DFT (r2SCAN) predicts that a (10$\bar{1}$1)-oriented surface of lithium mercury oxide Li$_{2}$HgO$_{2}$ [R$\bar{3}$m, rhombohedral] has a VBM depth below vacuum of 5.1 eV.
r2SCAN+rVV10 predicts that a (110)-oriented surface of sodium gallium selenide NaGaSe$_{2}$ [I4/mcm, tetragonal] has a VBM depth below vacuum of 4.2 eV.
DFT (r2SCAN) gives a (103)-oriented surface of Al$_{2}$Ge$_{2}$O$_{7}$ [P2/m, monoclinic] a VBM depth below vacuum of 8.1 eV.
r2SCAN+rVV10 predicts that the (112) surface of CuAu-ordered Ga2SbAs [P-4m2] has a VBM depth below vacuum of 4.9 eV.
DFT (r2SCAN) gives a (001)-oriented surface of zinc zirconium nitride ZnZrN$_{2}$ [I4$_{1}$/amd, tetragonal] a VBM depth below vacuum of 3.5 eV.
DFT (r2SCAN) predicts that a (100)-oriented surface of germanium-I has a VBM depth below vacuum of 4.8 eV. As measured, Ge (Fd-3m) has an ionisation energy of 4.8 eV (vacuum-cleaved surface).
DFT (r2SCAN) predicts that a (110)-oriented surface of manganese platinum oxide Mn$_{2}$PtO$_{6}$ [P4$_{2}$/mnm, tetragonal] has a VBM depth below vacuum of 7.0 eV.
DFT (r2SCAN) gives a (100)-oriented surface of Ag$_{2}$TaSbO$_{6}$ [C2/c, monoclinic] a VBM depth below vacuum of 5.8 eV.
DFT (r2SCAN) predicts that a (31$\bar{1}$)-oriented surface of magnesium beryllium hydride MgBe$_{2}$H$_{6}$ [C2/c, monoclinic] has a VBM depth below vacuum of 7.0 eV.
DFT (r2SCAN) gives a (0001)-oriented surface of VSi$_{2}$N$_{4}$ [P6$_{3}$/mmc, hexagonal] a VBM depth below vacuum of 5.6 eV.
DFT (r2SCAN) predicts that a (10$\bar{1}$4)-oriented surface of ScAl(BO$_{3}$)$_{2}$ [R$\bar{3}$, rhombohedral] has a VBM depth below vacuum of 7.3 eV.
r2SCAN+rVV10 gives a (001)-oriented surface of tellurium dioxide [Pnma, orthorhombic] a VBM depth below vacuum of 6.8 eV.
DFT (r2SCAN) gives a (100)-oriented surface of α-triphosphorus pentanitride [C2/c, monoclinic] a VBM depth below vacuum of 6.9 eV.
DFT (r2SCAN) predicts that a (120)-oriented surface of As$_{4}$Te$_{4}$ [P2$_{1}$/c, monoclinic] has a VBM depth below vacuum of 4.8 eV.
DFT (r2SCAN) gives a (111)-oriented surface of lead bromide [Fm$\bar{3}$m, cubic] a VBM depth below vacuum of 7.2 eV.
DFT (r2SCAN) gives a (001)-oriented surface of iron phosphate [P$\bar{1}$, triclinic] a VBM depth below vacuum of 7.8 eV.
DFT (r2SCAN) gives a (011)-oriented surface of NaTcO(AsO$_{4}$) [Pnma, orthorhombic] a VBM depth below vacuum of 4.2 eV.
r2SCAN+rVV10 predicts that a (10$\bar{1}$0)-oriented surface of indium protactinium sulfide InPa$_{2}$S$_{6}$ [P$\bar{3}$, trigonal] has a VBM depth below vacuum of 5.4 eV.
r2SCAN+U predicts that a (010)-oriented surface of Mo$_{2}$NF$_{3}$ [Amm2, orthorhombic] has a VBM depth below vacuum of 4.5 eV.
r2SCAN+U gives the (0001) surface of AlCr7O12 [R-3] a VBM depth below vacuum of 5.7 eV.
r2SCAN+rVV10 predicts that the (001) surface of HgMn4Te4 [P4/nmm] has a VBM depth below vacuum of 4.7 eV.
DFT (r2SCAN) predicts that a (021)-oriented surface of bismuth phosphate [Cmcm, orthorhombic] has a VBM depth below vacuum of 6.9 eV.
DFT (r2SCAN) predicts that a (100)-oriented surface of lutetium bismuth protactinium oxide LuBi$_{2}$Pa$_{3}$O$_{12}$ [C2/m, monoclinic] has a VBM depth below vacuum of 6.5 eV.
r2SCAN+U gives the (100) surface of Ni2GeO4 [Fd-3m] a VBM depth below vacuum of 7.0 eV.
DFT (r2SCAN) gives a (100)-oriented surface of γ-dicalcium silicate [Pnma, orthorhombic] a VBM depth below vacuum of 4.5 eV.
DFT (r2SCAN) predicts that a (001)-oriented surface of barium iron oxide Ba$_{3}$Fe$_{2}$O$_{8}$ [C2/m, monoclinic] has a VBM depth below vacuum of 3.0 eV.
r2SCAN+rVV10 gives a (112)-oriented surface of lutetium rhodium oxide Lu$_{3}$RhO$_{6}$ [P2$_{1}$/c, monoclinic] a VBM depth below vacuum of 4.8 eV.
DFT (r2SCAN) gives a (010)-oriented surface of rubidium titanium telluride RbTiTe$_{2}$ [C2/c, monoclinic] a VBM depth below vacuum of 4.1 eV.
DFT (r2SCAN) gives a (001)-oriented surface of Mn$_{2}$O(PO$_{4}$) [C2/c, monoclinic] a VBM depth below vacuum of 5.3 eV.
r2SCAN+rVV10 predicts that a (100)-oriented surface of calcium tin sulfide Ca$_{2}$SnS$_{4}$ [I$\bar{4}$, tetragonal] has a VBM depth below vacuum of 4.6 eV.
r2SCAN+rVV10 gives a (010)-oriented surface of In$_{12}$P$_{10}$S$_{3}$ [Cc, monoclinic] a VBM depth below vacuum of 6.0 eV.
DFT (r2SCAN) predicts that a (100)-oriented surface of barium yttrium telluride BaY$_{2}$Te$_{4}$ [Pnma, orthorhombic] has a VBM depth below vacuum of 4.5 eV.